Relaxed structures from a DFT study of Y at the coincidence interface of Mo(110) with Al-terminated α-Al2O3(0001)

They can include metastable forms and reference structures, such as a clean host or a free molecule. Learned potentials proposed many of the starting structures, and made any amorphous part.

A periodic cell (Mo128Y), relaxed in r2SCAN:
129
Lattice="12.6031 0 0 0 12.6031 0 0 0 12.6031" pbc="T T T"
Mo 4.932 7.667 1.218
Mo 1.499 11.102 1.313
Mo 4.764 1.525 1.546
Mo 1.596 1.564 1.54
Mo 1.596 4.681 1.547
Mo 11.077 7.837 1.545
Mo 7.92 11.005 1.546
Mo 11.037 11.005 1.539
Mo 7.909 1.516 1.554
Mo 11.06 1.541 1.559
Mo 4.736 4.611 1.577
Mo 7.978 4.624 1.606
Mo 11.086 4.692 1.556
Mo 1.62 7.852 1.553
Mo 7.991 7.866 1.576
Mo 4.746 10.981 1.551
Mo 3.885 8.724 2.916
Mo 3.188 0.08 3.122
Mo 0.03 3.124 3.131
Mo 3.185 3.121 3.125
Mo 6.335 3.097 3.134
Mo 9.48 3.121 3.123
Mo 3.173 6.168 3.135
Mo 6.356 6.245 3.136
Mo 0.046 6.275 3.128
Mo 9.505 6.266 3.135
Mo 6.436 9.431 3.138
Mo 9.481 9.417 3.125
Mo 12.52 9.414 3.121
Mo 0.023 12.58 3.135
Mo 6.325 12.559 3.127
Mo 9.477 12.574 3.13
Mo 2.365 10.227 3.45
Mo 7.901 1.54 4.701
Mo 1.592 1.589 4.723
Mo 4.766 1.556 4.71
Mo 11.035 1.569 4.7
Mo 1.603 4.69 4.711
Mo 4.771 4.667 4.721
Mo 7.915 4.688 4.711
Mo 11.062 4.701 4.702
Mo 1.611 7.832 4.712
Mo 7.938 7.832 4.721
Mo 11.048 7.837 4.711
Mo 4.769 10.995 4.711
Mo 7.912 11.001 4.71
Mo 11.013 11.012 4.723
Mo 4.89 7.714 4.916
Mo 1.312 11.297 5.143
Mo 3.21 0.027 6.334
Mo 3.182 3.127 6.285
Mo 6.337 3.103 6.279
Mo 9.479 3.125 6.276
Mo 0.019 3.154 6.29
Mo 3.174 6.239 6.3
Mo 6.376 6.228 6.314
Mo 0.037 6.275 6.277
Mo 9.499 6.266 6.281
Mo 3.192 9.413 6.278
Mo 6.363 9.43 6.3
Mo 9.477 9.421 6.285
Mo 12.579 9.395 6.334
Mo 6.328 12.564 6.276
Mo 9.449 12.583 6.29
Mo 12.487 0.115 6.403
Mo 4.759 4.68 7.845
Mo 7.921 4.682 7.837
Mo 7.922 7.843 7.844
Mo 4.766 1.541 7.856
Mo 7.898 1.543 7.856
Mo 1.6 1.568 7.879
Mo 11.023 1.581 7.882
Mo 1.605 4.699 7.856
Mo 11.06 4.705 7.856
Mo 1.613 7.847 7.856
Mo 4.762 7.84 7.865
Mo 11.06 7.839 7.857
Mo 1.606 10.996 7.906
Mo 4.755 10.989 7.855
Mo 7.904 10.998 7.855
Mo 11.036 11.005 7.88
Mo 0.034 3.134 9.435
Mo 3.189 3.12 9.434
Mo 6.331 3.092 9.416
Mo 9.482 3.121 9.436
Mo 0.039 6.274 9.427
Mo 3.175 6.263 9.41
Mo 6.346 6.256 9.375
Mo 9.509 6.271 9.418
Mo 0.026 9.419 9.437
Mo 3.187 9.415 9.428
Mo 6.339 9.426 9.409
Mo 9.482 9.413 9.434
Mo 0.016 12.587 9.445
Mo 3.184 12.576 9.435
Mo 6.329 12.562 9.427
Mo 9.468 12.569 9.434
Mo 4.713 4.62 10.937
Mo 7.989 4.611 10.937
Mo 4.729 7.873 10.911
Mo 7.98 7.888 10.935
Mo 4.761 1.518 11
Mo 7.908 1.519 11.005
Mo 1.605 1.551 10.999
Mo 11.048 1.554 11.012
Mo 1.592 4.69 11.001
Mo 11.083 4.693 11.005
Mo 1.604 7.846 10.996
Mo 11.082 7.841 10.999
Mo 1.604 10.998 10.962
Mo 4.757 10.997 10.995
Mo 7.912 11.008 10.999
Mo 11.052 10.996 10.999
Mo 12.6 0.001 12.54
Mo 3.15 6.211 12.522
Y 6.436 6.166 12.481
Mo 6.389 9.453 12.522
Mo 6.343 3.049 12.574
Mo 0.032 3.125 12.58
Mo 3.177 3.098 12.575
Mo 9.499 3.102 12.586
Mo 0.047 6.275 12.583
Mo 9.553 6.258 12.576
Mo 0.008 9.409 12.552
Mo 3.181 9.418 12.562
Mo 9.501 9.425 12.575
Mo 3.193 12.593 12.551
Mo 6.328 12.555 12.582
Mo 9.477 12.57 12.578

A periodic cell (Al32Mo69O48Y), relaxed in r2SCAN with the first 27 atoms held:
150
Lattice="6.3667 5.1451 0 -5.4572 7.7176 0 0.1768 0.0924 24.0714" pbc="T T T"
O 5.239 6.445 20.442
O 1.099 3.025 20.467
O 3.167 4.872 20.519
O 0.704 5.77 20.513
O -1.648 6.896 20.548
O 0.429 8.667 20.546
O -2.083 9.647 20.523
O 0.149 11.355 20.457
O -1.373 4.248 20.568
O 2.981 7.551 20.59
O -4.165 8.044 20.561
O 2.474 10.257 20.609
Al -0.515 2.808 21.089
Al 4.003 3.462 21.083
Al -3.272 6.664 21.111
Al 1.34 7.282 21.09
Mo -1.256 5.036 23.339
Mo 3.264 7.663 23.337
Mo 2.335 2.534 23.378
Mo 1.412 5.126 23.393
Mo -4.881 7.73 23.399
Mo 2.358 10.253 23.37
Mo 4.191 5.142 23.454
Mo -2.11 7.685 23.47
Mo -0.348 10.283 23.501
Mo 0.545 7.733 23.584
Mo -0.367 2.527 23.663
Mo 1.31 1.157 1.507
Mo 3.087 3.74 1.475
Mo -2.375 3.755 1.484
Mo 0.392 3.773 1.537
Mo -3.247 6.314 1.472
Mo -0.541 6.301 1.522
Mo 2.199 6.326 1.491
Mo -1.456 8.912 1.536
Mo 1.314 8.895 1.53
Mo 0.397 11.465 1.482
Mo 4.895 6.293 1.56
Mo -0.531 2.467 3.733
Mo 2.193 2.459 3.741
Mo -1.442 5.037 3.736
Mo 1.293 5.032 3.729
Mo 4.016 5.029 3.727
Mo -5.07 7.605 3.736
Mo -2.351 7.606 3.736
Mo 0.384 7.606 3.736
Mo 3.107 7.616 3.746
Mo -0.536 10.182 3.733
Mo 2.201 10.184 3.728
Mo -0.531 6.327 5.948
Mo 0.381 11.464 5.946
Mo 1.279 1.182 5.954
Mo -2.344 3.747 5.955
Mo 0.386 3.75 5.96
Mo 3.115 3.761 5.958
Mo -3.256 6.322 5.955
Mo 2.196 6.328 5.952
Mo 4.92 6.317 5.953
Mo -1.44 8.899 5.954
Mo 1.287 8.902 5.964
Mo 4.004 5.043 8.147
Mo -0.536 2.465 8.191
Mo 2.229 2.466 8.181
Mo -1.417 5.037 8.167
Mo 1.304 5.048 8.164
Mo -5.123 7.62 8.162
Mo -2.359 7.616 8.173
Mo 0.396 7.635 8.164
Mo 3.136 7.599 8.18
Mo -0.548 10.192 8.166
Mo 2.212 10.187 8.158
Mo 0.512 3.786 10.349
Mo -3.222 6.36 10.282
Mo 1.25 8.83 10.279
Mo 0.38 11.457 10.259
Mo 1.213 1.105 10.359
Mo -2.347 3.823 10.429
Mo 2.232 6.305 10.352
Mo -0.502 6.362 10.369
Mo 3.131 3.705 10.455
Mo 4.891 6.326 10.476
Mo -1.42 8.929 10.49
Mo -1.28 5.105 12.329
Mo 2.175 1.974 12.379
Mo -0.45 2.712 12.369
Al 3.056 7.375 12.797
Y 1.995 10.249 12.781
Al 1.691 4.601 13.137
Al 6.046 5.32 13.173
Al -0.86 8.475 13.298
O 1.93 8.444 13.756
O 2.338 6.06 13.944
O 0.493 1.676 13.982
O 0.025 4.35 13.959
O -2.364 5.588 13.978
O -0.247 6.984 14.039
O 4.438 7.587 13.953
O -2.552 8.443 14.014
O 1.663 11.909 13.965
O 2.531 3.256 14.057
O 4.616 5.004 14.1
O -0.162 9.969 14.135
Al 4.119 3.517 14.924
Al -3.21 6.905 14.914
Al 1.293 7.254 14.953
Al -0.549 2.883 15.07
Al 1.975 1.837 15.342
Al -0.862 5.654 15.265
Al 3.797 6.18 15.29
Al 0.911 10.079 15.65
O -1.376 4.083 16.148
O 0.908 3.06 16.211
O 3.206 4.668 16.182
O 0.741 5.924 16.157
O 5.316 6.641 16.213
O -1.842 6.917 16.212
O 2.744 7.501 16.166
O -4.05 7.974 16.172
O 0.483 8.459 16.228
O -1.909 9.847 16.197
O 2.552 10.451 16.155
O 0.015 11.45 16.277
Al 1.618 4.585 17.063
Al 6.185 5.266 17.089
Al -1.138 8.422 17.119
Al 3.428 9.055 17.056
Al -0.439 2.843 17.636
Al 4.087 3.5 17.586
Al -3.179 6.687 17.584
Al 1.359 7.319 17.583
O 4.769 5.04 18.349
O 0.42 1.431 18.355
O 2.477 3.371 18.366
O 0.215 4.394 18.355
O -2.346 5.295 18.39
O 2.224 5.949 18.368
O -0.262 7.207 18.392
O 4.295 7.893 18.38
O -2.519 8.229 18.383
O 2.039 8.868 18.376
O -0.508 9.781 18.363
O 1.583 11.721 18.378
Al 1.912 1.762 19.413
Al -0.795 5.642 19.421
Al 3.76 6.282 19.398
Al 1.003 10.105 19.432
Al 1.649 4.522 19.64
Al 6.164 5.147 19.652
Al -1.103 8.383 19.693
Al 3.472 9.05 19.683

A periodic cell (Al32Mo69O48Y), relaxed in r2SCAN with the first 27 atoms held:
150
Lattice="6.3667 5.1451 0 -5.4572 7.7176 0 0.1768 0.0924 24.0714" pbc="T T T"
O 5.239 6.445 20.442
O 1.099 3.025 20.467
O 3.167 4.872 20.519
O 0.704 5.77 20.513
O -1.648 6.896 20.548
O 0.429 8.667 20.546
O -2.083 9.647 20.523
O 0.149 11.355 20.457
O -1.373 4.248 20.568
O 2.981 7.551 20.59
O -4.165 8.044 20.561
O 2.474 10.257 20.609
Al -0.515 2.808 21.089
Al 4.003 3.462 21.083
Al -3.272 6.664 21.111
Al 1.34 7.282 21.09
Mo -1.256 5.036 23.339
Mo 3.264 7.663 23.337
Mo 2.335 2.534 23.378
Mo 1.412 5.126 23.393
Mo -4.881 7.73 23.399
Mo 2.358 10.253 23.37
Mo 4.191 5.142 23.454
Mo -2.11 7.685 23.47
Mo -0.348 10.283 23.501
Mo 0.545 7.733 23.584
Mo -0.367 2.527 23.663
Mo 1.289 1.13 1.509
Mo -2.395 3.732 1.491
Mo 0.375 3.748 1.538
Mo 3.067 3.717 1.474
Mo -3.266 6.292 1.466
Mo -0.559 6.276 1.518
Mo 2.179 6.302 1.492
Mo -1.475 8.887 1.533
Mo 1.297 8.871 1.533
Mo 0.377 11.437 1.488
Mo 4.876 6.267 1.555
Mo -0.565 2.425 3.735
Mo 2.165 2.42 3.74
Mo -1.481 4.988 3.723
Mo 1.261 4.992 3.732
Mo 3.987 4.991 3.732
Mo -5.105 7.563 3.737
Mo -2.385 7.559 3.739
Mo 0.346 7.565 3.736
Mo 3.077 7.569 3.739
Mo -0.57 10.143 3.728
Mo 2.161 10.136 3.739
Mo 1.223 1.122 5.946
Mo -3.311 6.267 5.947
Mo -0.574 6.256 5.939
Mo 1.241 8.839 5.948
Mo -2.4 3.68 5.966
Mo 0.335 3.68 5.951
Mo 3.073 3.693 5.958
Mo 2.148 6.256 5.952
Mo 4.864 6.25 5.964
Mo -1.5 8.836 5.961
Mo 0.331 11.4 5.96
Mo -1.508 4.945 8.119
Mo -2.447 7.55 8.119
Mo 0.326 7.544 8.134
Mo -0.591 2.379 8.188
Mo 2.152 2.388 8.189
Mo 1.28 4.952 8.152
Mo 3.954 4.96 8.174
Mo -5.173 7.527 8.178
Mo 3.055 7.524 8.217
Mo -0.609 10.107 8.197
Mo 2.111 10.104 8.178
Mo -0.549 6.307 10.072
Mo 0.347 3.68 10.344
Mo -3.345 6.19 10.341
Mo 1.156 0.989 10.365
Mo -2.45 3.696 10.436
Mo 2.13 6.199 10.366
Mo -1.544 8.782 10.439
Mo 1.169 8.779 10.443
Mo 0.282 11.347 10.417
Mo 3.02 3.616 10.463
Mo 4.83 6.215 10.486
Mo -0.496 2.525 12.322
Mo 1.931 10.219 12.332
Mo 2.035 1.949 12.39
Y -1.143 5.664 12.581
Al 3.018 7.738 12.864
Al 1.814 4.639 13.18
Al 6.102 5.123 13.174
Al -0.93 8.634 13.265
O 0.119 4.336 13.882
O 2.331 6.258 13.866
O 0.489 1.596 13.987
O 2.545 3.241 14.046
O -0.203 7.15 13.97
O 4.457 7.678 13.951
O -2.609 8.391 13.999
O 1.956 8.826 13.953
O 1.677 11.6 13.961
O 4.611 5.028 14.072
O -0.309 10.04 14.081
O -2.237 5.549 14.267
Al -0.496 2.923 15.037
Al 4.117 3.543 14.95
Al -3.22 6.84 14.961
Al 1.288 7.391 14.962
Al 1.983 1.815 15.348
Al 3.818 6.242 15.253
Al 1.06 10.135 15.328
Al -0.879 5.677 15.483
O 3.208 4.721 16.14
O 0.767 5.973 16.138
O -4.069 7.962 16.145
O 0.938 3.075 16.193
O -1.321 4.064 16.218
O 5.333 6.661 16.189
O 2.76 7.542 16.163
O 0.51 8.554 16.198
O -1.928 9.871 16.212
O 2.58 10.51 16.238
O 0.049 11.427 16.228
O -1.816 6.993 16.277
Al 1.649 4.604 17.061
Al 6.175 5.253 17.062
Al -1.095 8.487 17.115
Al 3.424 9.085 17.071
Al -0.441 2.85 17.613
Al 4.121 3.492 17.571
Al -3.179 6.702 17.608
Al 1.375 7.361 17.58
O 0.422 1.439 18.342
O 0.232 4.406 18.347
O 4.771 5.043 18.33
O 2.498 3.395 18.356
O -2.328 5.309 18.407
O 2.23 5.969 18.358
O -0.24 7.228 18.391
O 4.301 7.896 18.388
O -2.514 8.251 18.393
O 2.052 8.881 18.394
O -0.504 9.793 18.379
O 1.583 11.735 18.397
Al 1.914 1.766 19.402
Al -0.787 5.647 19.421
Al 3.765 6.289 19.387
Al 1.009 10.115 19.424
Al 1.653 4.524 19.633
Al 6.167 5.151 19.642
Al -1.103 8.387 19.689
Al 3.476 9.051 19.686

A periodic cell (Al32Mo69O48Y), relaxed in r2SCAN with the first 27 atoms held:
150
Lattice="6.3667 5.1451 0 -5.4572 7.7176 0 0.1768 0.0924 24.0714" pbc="T T T"
O 5.239 6.445 20.442
O 1.099 3.025 20.467
O 3.167 4.872 20.519
O 0.704 5.77 20.513
O -1.648 6.896 20.548
O 0.429 8.667 20.546
O -2.083 9.647 20.523
O 0.149 11.355 20.457
O -1.373 4.248 20.568
O 2.981 7.551 20.59
O -4.165 8.044 20.561
O 2.474 10.257 20.609
Al -0.515 2.808 21.089
Al 4.003 3.462 21.083
Al -3.272 6.664 21.111
Al 1.34 7.282 21.09
Mo -1.256 5.036 23.339
Mo 3.264 7.663 23.337
Mo 2.335 2.534 23.378
Mo 1.412 5.126 23.393
Mo -4.881 7.73 23.399
Mo 2.358 10.253 23.37
Mo 4.191 5.142 23.454
Mo -2.11 7.685 23.47
Mo -0.348 10.283 23.501
Mo 0.545 7.733 23.584
Mo -0.367 2.527 23.663
Mo 1.33 1.18 1.51
Mo -2.352 3.778 1.488
Mo 0.414 3.795 1.527
Mo 3.109 3.763 1.476
Mo -3.228 6.334 1.468
Mo -0.52 6.323 1.521
Mo 2.22 6.349 1.489
Mo -1.436 8.932 1.534
Mo 1.336 8.915 1.525
Mo 0.416 11.483 1.482
Mo 4.916 6.313 1.563
Mo -0.496 2.496 3.74
Mo 2.234 2.499 3.735
Mo -1.408 5.067 3.726
Mo 1.33 5.068 3.729
Mo 4.053 5.067 3.723
Mo -5.028 7.639 3.731
Mo -2.309 7.642 3.739
Mo 0.421 7.643 3.735
Mo 3.144 7.652 3.743
Mo -0.49 10.225 3.729
Mo 2.241 10.222 3.724
Mo 1.342 1.242 5.94
Mo -0.454 6.388 5.946
Mo 2.272 6.376 5.948
Mo 4.991 6.38 5.949
Mo -1.38 8.953 5.944
Mo 0.444 11.522 5.948
Mo -2.292 3.815 5.952
Mo 0.439 3.819 5.955
Mo 3.177 3.813 5.96
Mo -3.189 6.384 5.958
Mo 1.353 8.952 5.959
Mo -0.482 2.549 8.146
Mo 2.285 2.548 8.145
Mo -2.242 7.688 8.127
Mo 0.488 7.691 8.127
Mo -1.353 5.127 8.184
Mo 1.359 5.126 8.172
Mo 4.087 5.092 8.183
Mo -5.018 7.687 8.17
Mo 3.19 7.674 8.187
Mo -0.419 10.255 8.161
Mo 2.281 10.264 8.179
Mo 1.296 1.266 10.198
Mo 3.271 3.867 10.318
Mo -1.259 9.039 10.251
Mo -2.257 3.874 10.372
Mo 0.546 3.87 10.391
Mo 2.307 6.387 10.356
Mo -3.143 6.508 10.391
Mo -0.402 6.473 10.367
Mo 0.498 11.577 10.444
Mo 5.004 6.405 10.478
Mo 1.458 9.028 10.472
Mo -0.476 2.733 12.327
Mo -1.289 5.195 12.387
Mo 2.508 10.507 12.412
Y -2.871 9.463 12.693
Al 3.006 7.686 12.81
Al 0.033 8.554 12.985
Al 1.647 4.737 13.121
Al 6.057 5.12 13.176
O 1.728 8.73 13.83
O 0.42 1.603 13.864
O 2.328 6.24 13.877
O -0.205 6.998 13.91
O 2.493 3.418 13.97
O 0.009 4.383 13.956
O 4.391 7.677 13.956
O -0.508 9.932 14.012
O 1.577 11.537 14.002
O 4.605 5.016 14.102
O -2.348 5.542 14.062
O -2.778 8.262 14.316
Al 4.025 3.526 14.928
Al -0.546 2.868 15.037
Al -3.294 6.734 15.039
Al 1.26 7.285 14.996
Al 3.783 6.209 15.241
Al -0.873 5.652 15.288
Al 0.941 10.098 15.292
Al 1.918 1.649 15.549
O 0.732 5.925 16.137
O 0.904 3.016 16.186
O -1.361 4.056 16.168
O 3.179 4.697 16.161
O 5.305 6.62 16.189
O 2.726 7.517 16.153
O 0.456 8.503 16.163
O 2.521 10.418 16.163
O -0.018 11.367 16.217
O -1.848 6.865 16.278
O -4.147 7.836 16.285
O -1.981 9.845 16.253
Al 3.407 9.064 17.047
Al 1.613 4.582 17.057
Al 6.088 5.191 17.094
Al -1.123 8.411 17.093
Al -0.464 2.827 17.618
Al 4.078 3.44 17.571
Al -3.211 6.677 17.636
Al 1.361 7.341 17.591
O 0.21 4.383 18.342
O 4.739 5.003 18.343
O 0.394 1.416 18.355
O 2.464 3.369 18.362
O -2.356 5.282 18.409
O 2.214 5.95 18.363
O -0.256 7.205 18.387
O 4.281 7.877 18.379
O -2.531 8.223 18.392
O 2.034 8.862 18.383
O -0.522 9.756 18.377
O 1.55 11.682 18.417
Al 1.902 1.757 19.41
Al -0.796 5.639 19.416
Al 3.754 6.281 19.393
Al 0.998 10.105 19.422
Al 1.648 4.521 19.633
Al 6.163 5.143 19.653
Al -1.104 8.386 19.682
Al 3.47 9.048 19.68

A periodic cell (Al32Mo70O48Y), relaxed in r2SCAN with the first 27 atoms held:
151
Lattice="6.3667 5.1451 0 -5.4572 7.7176 0 0.1768 0.0924 24.0714" pbc="T T T"
O 5.239 6.445 20.442
O 1.099 3.025 20.467
O 3.167 4.872 20.519
O 0.704 5.77 20.513
O -1.648 6.896 20.548
O 0.429 8.667 20.546
O -2.083 9.647 20.523
O 0.149 11.355 20.457
O -1.373 4.248 20.568
O 2.981 7.551 20.59
O -4.165 8.044 20.561
O 2.474 10.257 20.609
Al -0.515 2.808 21.089
Al 4.003 3.462 21.083
Al -3.272 6.664 21.111
Al 1.34 7.282 21.09
Mo -1.256 5.036 23.339
Mo 3.264 7.663 23.337
Mo 2.335 2.534 23.378
Mo 1.412 5.126 23.393
Mo -4.881 7.73 23.399
Mo 2.358 10.253 23.37
Mo 4.191 5.142 23.454
Mo -2.11 7.685 23.47
Mo -0.348 10.283 23.501
Mo 0.545 7.733 23.584
Mo -0.367 2.527 23.663
Mo 1.305 1.153 1.503
Mo 3.081 3.737 1.469
Mo -2.379 3.752 1.482
Mo 0.387 3.767 1.53
Mo -3.254 6.31 1.464
Mo -0.546 6.297 1.515
Mo 2.193 6.322 1.487
Mo -1.461 8.906 1.531
Mo 1.31 8.891 1.524
Mo 0.392 11.46 1.479
Mo 4.888 6.288 1.557
Mo -0.544 2.457 3.723
Mo 2.185 2.453 3.731
Mo -1.458 5.024 3.717
Mo 1.278 5.027 3.722
Mo 4.005 5.022 3.718
Mo -5.08 7.596 3.727
Mo -2.357 7.596 3.729
Mo 0.37 7.597 3.73
Mo 3.091 7.608 3.736
Mo -0.543 10.176 3.722
Mo 2.191 10.175 3.723
Mo 1.268 1.167 5.926
Mo -2.363 3.739 5.944
Mo 3.099 3.748 5.937
Mo 0.355 3.752 5.94
Mo -3.263 6.31 5.943
Mo -0.541 6.324 5.941
Mo 2.183 6.314 5.935
Mo 4.9 6.31 5.938
Mo -1.456 8.882 5.943
Mo 0.374 11.443 5.933
Mo 1.269 8.882 5.956
Mo -0.563 2.447 8.148
Mo 2.183 2.452 8.116
Mo 4 5.026 8.108
Mo 1.251 5.055 8.141
Mo -5.106 7.597 8.125
Mo 0.379 7.608 8.148
Mo -1.46 5.035 8.168
Mo -2.353 7.604 8.167
Mo 3.08 7.586 8.188
Mo 2.192 10.149 8.158
Mo -0.54 10.158 8.156
Mo 2.979 3.699 10.21
Mo 0.508 11.514 10.213
Mo 1.186 1.13 10.317
Mo 0.388 3.764 10.325
Mo -2.362 3.733 10.357
Mo 2.184 6.287 10.357
Mo -3.212 6.366 10.4
Mo -0.515 6.356 10.393
Mo -1.434 8.883 10.393
Mo 4.872 6.276 10.451
Mo 1.296 8.913 10.479
Mo -0.525 2.631 12.336
Mo 2.034 1.944 12.377
Mo -1.416 5.03 12.359
Mo 2.388 10.334 12.413
Y -0.981 11.158 12.465
Al 2.948 7.706 12.84
Al 1.605 4.735 13.079
Al 6.323 5.29 13.248
Al -1.023 8.344 13.273
O 2.601 3.397 13.934
O 2.328 6.231 13.886
O 0.514 1.688 14.031
O 0.015 4.393 13.952
O 4.417 7.626 13.959
O -2.697 8.361 14.027
O 1.889 8.814 13.974
O 1.614 11.559 13.988
O 4.729 4.976 14.098
O -2.306 5.585 14.062
O -0.218 7.013 14.054
O -0.461 9.904 14.162
Al -3.245 6.78 14.988
Al 1.285 7.363 14.984
Al -0.545 2.934 15.065
Al 4.051 3.522 15.131
Al 3.799 6.249 15.241
Al -0.831 5.686 15.289
Al 1.037 10.07 15.303
Al 1.927 1.758 15.4
O 0.928 3.08 16.189
O -1.353 4.1 16.176
O 3.2 4.742 16.158
O 0.764 5.964 16.161
O 5.322 6.649 16.189
O -1.836 6.943 16.23
O 2.756 7.537 16.173
O -4.108 7.92 16.155
O 0.489 8.532 16.215
O -1.993 9.854 16.247
O 2.572 10.488 16.197
O 0.026 11.374 16.267
Al 1.628 4.616 17.072
Al 6.152 5.232 17.084
Al -1.112 8.436 17.114
Al 3.427 9.083 17.065
Al -0.441 2.849 17.631
Al -3.184 6.68 17.61
Al 1.367 7.35 17.584
Al 4.125 3.468 17.668
O 0.419 1.431 18.339
O 4.765 5.036 18.345
O 2.485 3.39 18.367
O 0.225 4.398 18.352
O -2.337 5.299 18.406
O 2.227 5.965 18.369
O -0.254 7.215 18.39
O 4.3 7.894 18.384
O -2.524 8.231 18.382
O 2.048 8.877 18.39
O -0.511 9.762 18.394
O 1.574 11.722 18.395
Al 1.908 1.756 19.416
Al -0.791 5.644 19.424
Al 3.757 6.292 19.402
Al 1.012 10.102 19.438
Al 1.649 4.524 19.644
Al 6.167 5.147 19.657
Al -1.103 8.382 19.695
Al 3.475 9.05 19.687

A periodic cell (Al32Mo69O48Y), relaxed in r2SCAN with the first 27 atoms held:
150
Lattice="6.3667 5.1451 0 -5.4572 7.7176 0 0.1768 0.0924 24.0714" pbc="T T T"
O 5.239 6.445 20.442
O 1.099 3.025 20.467
O 3.167 4.872 20.519
O 0.704 5.77 20.513
O -1.648 6.896 20.548
O 0.429 8.667 20.546
O -2.083 9.647 20.523
O 0.149 11.355 20.457
O -1.373 4.248 20.568
O 2.981 7.551 20.59
O -4.165 8.044 20.561
O 2.474 10.257 20.609
Al -0.515 2.808 21.089
Al 4.003 3.462 21.083
Al -3.272 6.664 21.111
Al 1.34 7.282 21.09
Mo -1.256 5.036 23.339
Mo 3.264 7.663 23.337
Mo 2.335 2.534 23.378
Mo 1.412 5.126 23.393
Mo -4.881 7.73 23.399
Mo 2.358 10.253 23.37
Mo 4.191 5.142 23.454
Mo -2.11 7.685 23.47
Mo -0.348 10.283 23.501
Mo 0.545 7.733 23.584
Mo -0.367 2.527 23.663
Mo 1.333 1.172 1.515
Mo -2.352 3.771 1.497
Mo 0.414 3.782 1.538
Mo 3.109 3.757 1.484
Mo -3.228 6.328 1.476
Mo -0.518 6.317 1.53
Mo 2.22 6.339 1.501
Mo -1.434 8.928 1.546
Mo 1.336 8.907 1.534
Mo 0.418 11.477 1.491
Mo 4.916 6.306 1.571
Mo -1.403 5.055 3.738
Mo 1.336 5.057 3.745
Mo 4.058 5.053 3.749
Mo -5.033 7.628 3.749
Mo -0.49 10.209 3.746
Mo 2.239 10.208 3.747
Mo -0.484 2.485 3.752
Mo 2.242 2.488 3.76
Mo -2.308 7.632 3.756
Mo 0.427 7.629 3.754
Mo 3.146 7.64 3.765
Mo 1.353 1.224 5.97
Mo -2.286 3.788 5.969
Mo 0.439 3.799 5.972
Mo 3.188 3.8 5.994
Mo -3.177 6.361 5.965
Mo -0.45 6.366 5.977
Mo 2.271 6.357 5.975
Mo 4.986 6.358 5.985
Mo -1.369 8.939 5.972
Mo 1.341 8.938 5.99
Mo 0.452 11.5 5.984
Mo -5.011 7.657 8.147
Mo -0.459 2.534 8.169
Mo 2.312 2.538 8.162
Mo -1.344 5.096 8.198
Mo 1.4 5.096 8.227
Mo 4.112 5.063 8.232
Mo -2.245 7.659 8.17
Mo 0.481 7.672 8.16
Mo 3.186 7.656 8.207
Mo 2.286 10.219 8.19
Mo -0.453 10.245 8.265
Mo 1.378 1.319 10.234
Mo -2.255 3.823 10.383
Mo 0.604 3.86 10.441
Mo -3.122 6.429 10.399
Mo -0.422 6.433 10.421
Mo 2.284 6.406 10.369
Mo 5.004 6.409 10.418
Mo -1.343 8.837 10.4
Mo 0.768 11.646 10.421
Mo 1.397 8.966 10.49
Y 3.773 3.779 11.748
Mo -0.461 2.635 12.352
Mo -1.372 5.077 12.386
Mo 2.389 10.373 12.445
Mo 1.958 1.687 12.487
Al 2.939 7.706 12.834
Al 1.458 4.796 13.131
Al 6.16 5.097 13.178
Al -1.01 8.446 13.276
O 2.511 3.377 13.729
O 4.561 4.937 13.914
O 2.267 6.247 13.89
O 4.389 7.61 13.934
O 1.871 8.813 13.928
O 0.421 1.561 14.039
O -0.043 4.372 14.03
O -0.261 7.015 14.014
O -0.472 9.968 14.034
O 1.602 11.537 14.044
O -2.335 5.549 14.073
O -2.687 8.316 14.107
Al 4.006 3.493 14.916
Al -3.264 6.746 15.014
Al 1.24 7.38 14.967
Al -0.601 2.873 15.074
Al 3.742 6.209 15.193
Al 0.981 10.101 15.25
Al -0.863 5.659 15.31
Al 1.873 1.686 15.448
O 3.14 4.686 16.062
O 0.888 3.036 16.177
O -1.381 4.06 16.198
O 0.732 5.96 16.157
O 5.264 6.591 16.162
O -1.854 6.913 16.247
O 2.718 7.524 16.158
O -4.128 7.873 16.203
O 0.449 8.544 16.172
O -2.019 9.843 16.189
O 2.534 10.461 16.198
O -0.034 11.392 16.189
Al 1.607 4.595 17.048
Al 6.102 5.201 17.07
Al -1.132 8.435 17.096
Al 3.386 9.066 17.056
Al -0.468 2.846 17.638
Al 4.089 3.453 17.563
Al -3.209 6.67 17.617
Al 1.351 7.333 17.571
O 0.393 1.421 18.334
O 2.468 3.38 18.337
O 0.212 4.391 18.346
O 4.735 5.011 18.325
O -2.354 5.291 18.413
O 2.218 5.948 18.352
O -0.264 7.215 18.383
O 4.278 7.878 18.385
O -2.538 8.228 18.378
O 2.027 8.862 18.385
O -0.532 9.768 18.363
O 1.546 11.703 18.393
Al 1.901 1.755 19.408
Al -0.798 5.643 19.422
Al 3.753 6.283 19.393
Al 0.997 10.104 19.422
Al 1.649 4.523 19.631
Al 6.161 5.144 19.647
Al -1.106 8.384 19.685
Al 3.469 9.049 19.684
